Nb₅Co₃ [P4/mmm] by r2SCAN meta-GGA (remark: the magnetic order is undecided) => maximum local moment m_max 1.73 Bohr magnetons, magnetization 0.51 T, abs(P(E_F)) 22 %, energetic preference for ferromagnetism over the lowest-lying alternative ordering 0.0 meV per magnetic atom
Ag₃B₇O₁₃Br [F-43c] by r2SCAN meta-GGA => maximum local moment m_max 0.49 Bohr magnetons, magnetization 0.00 T, energetic preference for ferromagnetism over the lowest-lying alternative ordering -22 meV per magnetic atom
Al2RhO5 [P21/c] by r2SCAN meta-GGA (remark: the magnetic order is undecided) => maximum local moment m_max 0.46 Bohr magnetons, magnetization 0.16 T, abs(P(E_F)) 93 %, energetic preference for ferromagnetism over the lowest-lying alternative ordering 0.0 meV per magnetic atom
Ru₃WO₈ [Immm] by r2SCAN meta-GGA => maximum local moment m_max 0.64 Bohr magnetons, magnetization 0.00 T, abs(P(E_F)) 0.00 %
CuFe₃O₆ [Ia-3] by HSE06 hybrid DFT => maximum local moment m_max 3.97 Bohr magnetons, magnetization 0.00 T
MnInBO₅ [C2/c] by r2SCAN+U => maximum local moment m_max 2.49 Bohr magnetons, magnetization 0.00 T, energetic preference for ferromagnetism over the lowest-lying alternative ordering -26 meV per magnetic atom
NdNi₂SbO₆ [P6₃/m] by r2SCAN+U+rVV10 (remark: 4f moments left out) => maximum local moment m_max 1.68 Bohr magnetons, magnetization 0.00 T, energetic preference for ferromagnetism over the lowest-lying alternative ordering -9 meV per magnetic atom
MoMn2As2 [Cm] by r2SCAN+rVV10 => maximum local moment m_max 3.91 Bohr magnetons, magnetization 0.49 T, abs(P(E_F)) 22 %, energetic preference for ferromagnetism over the lowest-lying alternative ordering -45.3 meV per magnetic atom